Computed values

| crystal | space group | functional | calculated band gap E_g [eV] |
|---|---|---|---|
| Ag2MnGaSe4 | I-4 | r²SCAN+rVV10 | 0.00 |